Calculated properties

Q: What does DFT-PBEsol give for a neutral Co-site vacancy (V_Co) (next to 4 Al, 4 Co, 3 Ni and 1 Pt) in Co4PtNiAl2 (C2/m) (32-atom cell)?
A: The average outward relaxation of the first-neighbor shell around the defect is -0.010 Å and the maximum host-atom displacement Δr_max is 0.124 Å.

Task: estimate the DFT (r2SCAN) result for a neutral Mg-site vacancy (V_Mg) (13-fold site) in Mg6CuGa2 (P-62m) (27-atom cell).
Answer: average outward relaxation of the first-neighbor shell around the defect -0.054 Å and maximum host-atom displacement Δr_max 0.175 Å

Task: estimate the DFT (r2SCAN) result for a neutral Te-site vacancy (V_Te) (next to 2 Ca, 3 Sn and 1 Sr) in ordered Sr0.5Ca0.5SnTe2 (P2/m) (32-atom cell).
Answer: average outward relaxation of the first-neighbor shell around the defect -0.089 Å and maximum host-atom displacement Δr_max 0.524 Å

Q: What does DFT (r2SCAN) give for a neutral P vacancy (site 3 of 3) in In5AlP3As3 (P1) (24-atom cell)?
A: The average outward relaxation of the first-neighbor shell around the defect is -0.124 Å and the maximum host-atom displacement Δr_max is 0.616 Å.